At the LDA level, Mg-doped anatase TiO$_{2}$ with 2 Mg substituting for Ti and 2 oxygen vacancies per 8 formula units (space group P21, fully optimized lattice, most stable atomic arrangement found, axes referred to ideal anatase with a ≤ b) (remark: not checked against measurements; the anatase cell is probably only metastable; the anatase cell is partly reconstructed; includes local shifts around the defects) shows a site-averaged Ti polar displacement δ$_{a}$ of 0.000 Å, an average polar displacement of Ti along b of 0.000 Å, a polar displacement parallel to c averaged over titanium sites of 0.006 Å and an ionic polarization calculated from formal charges of 11.4 μC cm⁻².

At the r²SCAN+rVV10 level, TiO$_{2}$ (anatase, 8 f.u. cell, 4 Ce in place of Ti) (P21, one SQS, σ$_{ij}$ = 0, ideal anatase frame with a ≤ b) (remark: not checked against measurements; the anatase cell is probably only metastable; the anatase cell is partly reconstructed; functionals disagree on how polar it is; includes local shifts around the defects) shows a site-averaged Ti polar displacement δ$_{a}$ of 0.135 Å, an average polar displacement of Ti along b of 0.135 Å, a polar displacement parallel to c averaged over titanium sites of 0.000 Å and an ionic polarization calculated from formal charges of 1.0 μC cm⁻².